HSE06 (partly with r2SCAN force constants) + T-matrix and Boltzmann transport predicts that a ruthenium dopant on a carbon site (RuC) in 4H-silicon carbide (4H structure, k site of the C sublattice, charge state 0, n_def = 1e20 cm⁻³, isotropic average) (remark: the same calculation in r2SCAN missed its lab check; from a small supercell, whose images affect the defect strongly; rough, as it relaxed to another structure than r2SCAN's; that move may be an artifact of one k-point) has a LTC at 300 K with the defect modelled solely by its mass difference ΔM of 176 W m-1 K-1 and a κ_lat at 300 K with the defect modeled as a pure force-constant perturbation of 235 W m-1 K-1.